Calculated properties

| Crystal | Symmetry | System | Functional | Remark | Highest zone-center phonon frequency [cm⁻¹] |
|---|---|---|---|---|---|
| Al4As2PSb | Pm, #6 | uniaxially strained by +1.5% along [001] | PBEsol | without LO-TO splitting | 396 |
| HgZn3S2Se2 | Pmm2 | - | PBEsol | without LO-TO splitting | 302 |